Within HSE06@PBE, GaAs (gallium(III) arsenide) is found to have a computed band-gap energy of 1.26 eV. In the lab, it shows a band gap of 1.42 eV (sphalerite, 298 K). Within DFT (PBEsol), chalcopyrite Ga0.5Al0.5As is found to have a computed band-gap energy of 1.17 eV. Within HSE06@PBE, LiNO3 (lithium nitrate) (space group R-3c, No. 167) (biaxial ε_∥ = +0.8%, (0001) plane) is found to have a computed band-gap energy of 5.24 eV. Within HSE06@PBE, CaC2 (calcium acetylide) (space group I4/mmm, No. 139) is found to have a computed band-gap energy of 2.44 eV.